DFT results

r2SCAN gives Mg4AuZn3 [R-3m, no. 166] an electron occupation of the 5d subshell per gold atom of 9.8, an occupied Au 5d band center relative to the Fermi level of -5.29 eV, an electron occupation of the 3d subshell per zinc atom of 10 and an occupied Zn 3d band center relative to the Fermi level of -7.74 eV. r2SCAN predicts that BaMg3In3 [Pmmn, no. 59] has an unscreened plasma energy of the conduction electrons of 3.09 eV, a smallest eigenvalue of the unscreened plasma frequency tensor of 2.31 eV, a lowest-energy plasmon of 10.60 eV, a plasmonic quality factor −ε1/ε2 at 633 nm of 0.13, a solar absorptance at zero transmittance of 37 % and a VLT (10 nm film) of 13 %. r2SCAN gives DyNiIn [P-62m, no. 189] an imaginary part of the dielectric constant due to interband transitions at 0.5 eV of 37, an imaginary part of the dielectric constant due to interband transitions at 0.75 eV of 32, an imaginary part of the dielectric constant due to interband transitions at 1 eV of 33, an imaginary part of the dielectric constant due to interband transitions at 1.25 eV of 21, an imaginary part of the dielectric constant due to interband transitions at 1.5 eV of 19 and an imaginary part of the dielectric constant due to interband transitions at 2 eV of 19. r2SCAN gives Li2Ag2Cl5 [Ima2, no. 46] an electron occupation of the 4d subshell per silver atom of 9.7, an occupied Ag 4d band center relative to the Fermi level of -2.41 eV, an electron occupation of the 3p subshell per chlorine atom of 5.6 and an occupied Cl 3p band center relative to the Fermi level of -2.37 eV.